{"compound": "Rh-Co compound RhCo", "space_group": "P-6m2, No. 187", "system": "(11-20) facet, slab thickness = 6.6 Å", "method": "DFT (PBE)", "DOS near EF (about ±0.2 eV) [states/eV per atom]": 1.317, "spin polarisation in the vicinity of the Fermi level [%]": -41.59, "maximum local spin moment [μB]": 2.069}
{"compound": "α-trilithium nitride", "system": "V_{Li}× center (2-fold site), supercell of 32 atoms", "method": "DFT (PBEsol)", "mean radial displacement of the defect's first coordination shell (positive outward) [Å]": 0.054, "greatest distance moved by any host atom [Å]": 0.054}